1. AlN (aluminum nitride), Hf substitutional on Al complexed with a vacancy on the N sublattice (HfAl–VN), charge 0, spin 1, about Cs symmetry, nucleus: Al with 4 N at 1.89 to 1.93 Å, 4.82 Å from the atom with the most spin: r²SCAN on HSE06 geometries (remark: the isotropic part lacks core polarization) isotropic ²⁷Al HFCC 6.77 MHz, ²⁷Al anisotropic hyperfine constant b (A∥ = a + 2b) 0.65 MHz